Computed values

Formula  Symmetry  Case  Functional  Remark  Result
Li4Sr3Ge2N6  C2/m  substitutional C on the N site (5-fold site), 1-in-18 replacement  vdW-DF  -  net spin magnetic moment per cell 1 μB; highest spin moment of any atom 0.490 μB
Ga2Al5N7  Imm2  O substituting for N (site 2 of 4), 7.14% O  GGA-PBEsol  doubtful  net spin magnetic moment per cell 0.490 μB; highest spin moment of any atom 0.010 μB
cinnabar-type mercury telluride  -  substitutional Co on the Hg site, 1-in-12 replacement  B1WC  -  net spin magnetic moment per cell 3 μB; highest spin moment of any atom 2.412 μB
α-magnesium sesquicarbide  -  substitutional Re on the Mg site, 12.5% Re doping  r2SCAN+D3(BJ)  doubtful: the moment doesn't fit the electron count, so bands are partly filled on this k-mesh  net spin magnetic moment per cell 0.825 μB; highest spin moment of any atom 0.299 μB
Na2HOBr  P21/m  neutral H-site vacancy, calculated in a cell of 30 atoms  TM  -  net spin magnetic moment per cell 1 μB; highest spin moment of any atom 0.710 μB
Fe25Ir2  Immm  short dopant–dopant distance  HSE  doubtful  net spin magnetic moment per cell 74.03 μB
Ba12Sr3P2Te13  Fmm2  short dopant–dopant distance  vdW-DF2  doubtful: the moment doesn't fit the electron count, so bands are partly filled on this k-mesh  net spin magnetic moment per cell 1.881 μB; highest spin moment of any atom 0.314 μB
KNbO3  P4mm  Ni substituting for Nb, 25% Ni  r²SCAN  -  net spin magnetic moment per cell 1 μB; highest spin moment of any atom 0.109 μB